{"formula": "Ga6Te2Se3S", "sg": "No. 8", "case": "2D sheet, 2L", "xc": "SCAN+rVV10", "remark": "doubtful", "IP [eV]": 5.7}
{"formula": "Na2AgCl3", "sg": "No. 71", "case": "(001) facet, 11.7 Å thick", "xc": "PBEsol+D3(BJ)", "IP [eV]": 4.8}
{"formula": "ordered Cs0.8K0.2H", "sg": "No. 166", "case": "(11-20) facet, 8.6 Å thick", "xc": "LDA", "IP [eV]": 2.7}
{"formula": "Ag2InGaSe2Te2", "sg": "No. 5", "case": "(100) facet, 15.6 Å thick", "xc": "SOGGA", "IP [eV]": 5.2}